Simulation summary

We ran DFT-PBEsol on NiIrGe2 (space group P21/c) and found that its DOS within ~0.4 eV of EF is 0.332 states/eV per atom.
We ran DFT-PBEsol on low-temperature orthorhombic lanthanum cuprate (+1.5% shear deformation between [001] and [100]) and found that its DOS within ~0.4 eV of EF is 0.157 states/eV per atom, its E(ε) − E(0) is 0.882 meV atom⁻¹ and its shear stress is 1.397 GPa.
We ran r2SCAN+D3(BJ) on HfTa2Pt2S10 (space group C2/m) (+3% biaxial strain parallel to (001)) and found that its DOS within ~0.4 eV of EF is 0.319 states/eV per atom, its E(ε) − E(0) is 9.604 meV atom⁻¹ and its ⟨σ∥⟩ (tension positive) is 2.484 GPa.
We ran DFT-r2SCAN on FeNi9Cu2 (space group P4/mmm) (-2.4% uniaxial strain along [001]) and found that its DOS within ~0.4 eV of EF is 0.886 states/eV per atom, its near-EF spin polarization is -64.40 %, its maximum local spin moment is 3.106 μ_B, its E(ε) − E(0) is 2.507 meV atom⁻¹ and its uniaxial normal stress (compression negative) is -3.037 GPa.
When Zr6IrBiSb (space group P-62m) is calculated with DFT-r2SCAN, the DOS within ~0.4 eV of EF is 0.737 states/eV per atom and the relative energy E_rel (reference: P-6 ordering) is 0.342 meV atom⁻¹.
When FePt3Ni2 (space group P-1) (P-1 ordering) is calculated with r2SCAN+rVV10, the DOS within ~0.4 eV of EF is 0.766 states/eV per atom, the near-EF spin polarization is -55.90 % and the maximum local spin moment is 3.390 μ_B.
When BaLa5Se8 (space group I-4) is calculated with DFT (LDA), the DOS within ~0.4 eV of EF is 0.696 states/eV per atom.
When Au8Ba2Bi3P (space group Pm) is calculated with DFT-PBEsol, the DOS within ~0.4 eV of EF is 0.311 states/eV per atom.
We ran DFT-r2SCAN on AgMg5 (space group I4/mcm) (in the unit cell of AgIn5) and found that its DOS within ~0.4 eV of EF is 0.391 states/eV per atom.
When Nb3Cr5C4 (space group P4mm) (NSP calculation) is calculated with DFT-r2SCAN, the DOS within ~0.4 eV of EF is 0.681 states/eV per atom.
When Sr9Cd4Bi9 (space group Pbam) (+1% biaxial strain parallel to (010)) is calculated with DFT-PBEsol, the DOS within ~0.4 eV of EF is 0.283 states/eV per atom, the E(ε) − E(0) is 1.295 meV atom⁻¹ and the ⟨σ∥⟩ (tension positive) is 0.587 GPa.
When TiCoNiAl (space group P4222) is calculated with DFT-r2SCAN, the DOS within ~0.4 eV of EF is 0.789 states/eV per atom, the Voigt–Reuss–Hill shear modulus is 60.70 GPa, the Hill Young's modulus EH is 164.1 GPa, the elastic constant C11 is 222.0 GPa, the elastic constant C12 is 160.6 GPa and the elastic constant C13 is 169.5 GPa.
We ran SCAN+rVV10 on Mn4Rh4Ir3RuSi4 (space group P-43m) and found that its DOS within ~0.4 eV of EF is 0.241 states/eV per atom, its near-EF spin polarization is 70.90 % and its maximum local spin moment is 3.778 μ_B.
When GeGa4STe6 (space group P-3m1) is calculated with optB88-vdW, the DOS within ~0.4 eV of EF is 0.424 states/eV per atom.
We ran DFT-PBEsol on SnC9Si2 (space group P-4m2) and found that its DOS within ~0.4 eV of EF is 0.096 states/eV per atom.
We ran DFT (LDA) on HfNbS4 (space group P-3m1) (+2.4% uniaxial strain parallel to [1-100]) and found that its DOS within ~0.4 eV of EF is 0.380 states/eV per atom.